L21 MnRh₂Sb by TM -> density of states within about 0.2 eV of the Fermi energy 0.920 states/eV per atom, average Fermi velocity 3.179 10⁵ m/s, spin polarisation in the vicinity of the Fermi level -42.92 %, maximum spin magnetic moment on a single atom 3.828 μB
TiTa2Nb3 (P4/mmm), -3% uniaxial strain along [110] by WC -> density of states within about 0.2 eV of the Fermi energy 1.669 states/eV per atom
PdAuSb₂ (P3̄m1) by SevenNet-l3i5 (machine-learned potential) (remark: without LO-TO splitting) -> highest-frequency Γ mode without LO–TO splitting 145 cm-1
PH₄Br (P4/nmm), +1.5% [100]/[001] shear strain by HSE06+D3 (remark: without LO-TO splitting) -> highest-frequency Γ mode without LO–TO splitting 2497 cm-1
CsKRb2Br4F4 (Amm2) by GAM -> hole eff. mass (directional harmonic avg.) 2.398 mₑ
Zr2CuAs4 (P-4m2), -0.75% biaxial strain in the (001) plane by MACE-MPA-0 (machine-learned potential) -> volume per atom 18 Å³ per atom
Sn₂Ge₅Si (P3m1), under uniaxial strain of +3% in the [0001] direction by HISS -> volume per atom 25 Å³ per atom
Hf₂S₃Se (Pm), (100) biaxial strain, ε = -0.75% by rVV10 -> minimum optical phonon frequency ω_min at the Γ point (imaginary modes negative) 54.34 cm-1
LaTiPt₂Al (I4̄m2) by WC -> density of states within about 0.2 eV of the Fermi energy 1.066 states/eV per atom
Na2LiZr3Rh3Sn3 (Imm2) by PBEsol+DMFT -> largest persistent d-electron local moment in the paramagnet 0.029 μB, largest instantaneous d-electron local moment 1.189 μB
MgCd3S3Se (P3m1), at 1 GPa by SG4 (remark: without LO-TO splitting) -> highest-frequency Γ mode without LO–TO splitting 324 cm-1
Bi₂TeS₃ (P1) by DFT (PBEsol) (remark: doubtful) -> one-third of the trace of the high-frequency dielectric tensor 14.27, n_∞ (orientational average) 3.778
MgZrIrAl (F4̄3m), in the unit cell of MgZrIrIn by CAM-B3LYP -> computed band gap 3.5 eV
K₂WOCl₅ (I4mm), in the unit cell of Rb₂WOCl₅ by HSEsol -> density of states within about 0.2 eV of the Fermi energy 0.372 states/eV per atom
MgBiSbF₁₂ (P1), (001) biaxial strain, ε = +3% by r²SCAN+rVV10 -> E_strain 4.291 meV/atom, mean in-plane stress σ_∥ (positive = tensile) 1.661 GPa
CdHg₂ZnTe₄ (Amm2) by DFT (PBEsol) -> polycrystalline shear modulus in the Voigt-Reuss-Hill approximation 15.49 GPa, polycrystalline Young's modulus (Hill) 41.51 GPa, maximum phonon frequency at Γ (simulation cell) 164.9 cm-1, E_mix (ref. Cd₃ZnTe₄ and Hg₃ZnTe₄, both Amm2) 1.788 meV/atom, VRH Poisson's ratio 0.340, longitudinal sound velocity v_l (polycrystalline) 3.036 km s⁻¹